First-principles data

crystal	space group	method	calculated band-gap energy [eV]
ordered Cr3Al0.5Ga0.5N	Fm-3m, No. 225	optB88-vdW	0.00